First-principles data

Crystal; Theory; Remark; Density of the insulating layer [g cm⁻³]; Optical permittivity of the dielectric
4H-SiC channel with an a-Si0.6Al0.4O1.8 dielectric; r2SCAN meta-GGA; a learned potential made the glass; 2.33; 2.23